According to r²SCAN, intermetallic Hf6PdGa2 (No. 189) has an interband ε2 (3 eV) of 15 and an interband ε2 (5 eV) of 9.5.

At the r²SCAN level, intermetallic Yb3Ga8 (No. 71) shows an interband ε2 (3 eV) of 18 and an interband ε2 (5 eV) of 7.3.

According to r²SCAN, intermetallic LaMg4Zn2 (No. 136) has a width of hyperbolic range of 0.00 eV and a mean interband ε2 from 800 to 2500 nm of 56.

According to r²SCAN, intermetallic Y3Au2Al4 (No. 12) has a volume of 21.2 Å³ per atom.

At the r²SCAN+U level, CrMnLaSr3O8 (No. 38) shows a shear modulus of 87.4 GPa, a Young's modulus of 219 GPa, a Poisson ratio of 0.25, a density of 5.79 g/cm³, a hydrostatic bulk modulus of 147 GPa and a universal anisotropy index of 0.06.

According to r²SCAN+rVV10, intermetallic CaMgBi (No. 139) has a resistivity times mean free path along worst axis of 68.6 ×10⁻¹⁶ Ω m².

According to r²SCAN+rVV10, erbium indium tin chloride (ErInSnCl6) (No. 149) has a hole mass (in the ab plane) of 1.3 m_e and a hole mass (along c) of 3.6 m_e.

According to r²SCAN+U+rVV10, Bi2MnCl8 (C2/m) has a hole mass (along b) of 6.7 m_e, a hole mass (at 26° from [101]) of 7.5 m_e and a hole mass (at 24° from [10−1]) of 18 m_e.

According to r²SCAN, calcium indium nitride (Ca2InN) (No. 166) has a colour CIELAB (L*) of 79, a colour CIELAB (a*) of 4, a colour CIELAB (b*) of 11 and a colour CIELAB (C*) of 12.

According to r²SCAN+U, gallium vanadium oxide (Ga4V2O9) (No. 165) has an electrons per atom (filled shells, Ga 4s) of 0.5, a band centre from the valence band top (filled shells, Ga 4s) of -7.53 eV, an electrons per atom (filled shells, Ga 4p) of 0.7, a band centre from the valence band top (filled shells, Ga 4p) of -5.56 eV, an electrons per atom (filled shells, V 3d) of 3.1 and a band centre from the valence band top (filled shells, V 3d) of -2.31 eV.

According to r²SCAN, strontium manganese cobalt phosphide (SrMnCoP2) (No. 119) has a reflectance (450 nm) of 33 %, a reflectance (550 nm) of 39 %, a reflectance (633 nm) of 40 % and a reflectance (650 nm) of 40 %.

According to r²SCAN, intermetallic Zr4CoAu (No. 123) has a states at Fermi level with spin-orbit coupling of 0.51 per eV per atom.

At the r²SCAN level, the 237Np Mössbauer spectrum of Na2YNpO6 (P21/c) shows an isomer shift against NpAl2 (Np) of -84 mm/s, a quadrupole coupling (Np) of 17.59 mm/s, a field gradient Vzz (Np) of 8.99 ×10²¹ V/m² and a field gradient's asymmetry (Np) of 0.39.

At the r²SCAN level, intermetallic Mg2Pd5Au (No. 55) shows a resistivity times mean free path along worst axis of 11.4 ×10⁻¹⁶ Ω m².

At the r²SCAN level, lanthanum yttrium scandium oxide (LaY3Sc4O12) (No. 6) shows a mean Bader basin volume (La) of 17.6 Å³, a mean Bader basin volume (Y) of 12.6 Å³, a mean Bader basin volume (Sc) of 8.1 Å³ and a mean Bader basin volume (O) of 13.5 Å³.

At the r²SCAN+rVV10 level, potassium thallium uranium sulfide (K3Tl2US6) (No. 2) shows a distance to the next valence band of its spin of 0.05 eV.